Computed values

1. fluorinated monoclinic HfO2(001), with 7.6 bridging F per nm², F atom (in C5HF6O2; bonded to C, and to Hf of the surface) of reacted hexafluoroacetylacetone (enol) (split into C5HF6O2 (on Hf) and H (on O)), coverage 0.95 per nm²: HSE06 ΔSCF on r²SCAN+rVV10 geometries (remark: its lab check passed, but had no case like this; one of several forms of this termination; the surface is metastable, as it has a lower form; other products may be lower) binding energy E_b of the fluorine 1s level with respect to the vacuum level of the surface without adsorbates (calibrated to one measured line) 694.13 eV
2. bare β-Si3N4(0001), F atom (in C2F3; bonded to C; F-C 1.37 Å; one of 2 alike) of reacted hexafluorobutadiene (split into C2F3 (on N and Si), C2F2 (on N and Si) and F (on Si)), coverage 0.67 per nm²: HSE06 ΔSCF on r²SCAN+rVV10 geometries (remark: its lab check passed, but had no case like this; the surface is metastable, as it has a lower form; other products may be lower; less sure, as electrons probably drifted into a level that the hole pulls down) binding energy E_b of the fluorine 1s level with respect to the vacuum level of the surface without adsorbates (calibrated to one measured line) 692.17 eV
3. (110) face of silicon whose topmost atoms each carry a single hydrogen atom, F atom (in F2HN, which has no bond to the surface; bonded to N; one of 2 alike) of reacted NF3 (split into F2HN (with H from the slab, with no bond to the surface) and F (on Si)), adsorption density 0.80 nm⁻²: PBEsol ΔSCF on r²SCAN+rVV10 geometries (remark: other products may be lower; less sure, as electrons probably drifted into a level that the hole pulls down) binding energy E_b of the fluorine 1s level with respect to the vacuum level of the surface without adsorbates (calibrated to one measured line) 692.22 eV
4. partially F-terminated AlN(0001) (three F to every four top Al atoms), surface F atom (bonded to Al; accepting an H bond from Br; 0.1 Å below the adsorbate-free surface's top heavy atom) beside intact adsorbed HBr, adsorption density 1.00 nm⁻²: HSE06 ΔSCF on r²SCAN+rVV10 geometries (remark: its lab check passed, but had no case like this; the slab has an unscreened polarization field; the slab's own field lowers the top's lines by roughly 0.55 eV against the substrate's; at best metastable, as a reacted form is lower; a bond of the surface opens) binding energy E_b of the fluorine 1s level with respect to the vacuum level of the surface without adsorbates (calibrated to one measured line) 691.30 eV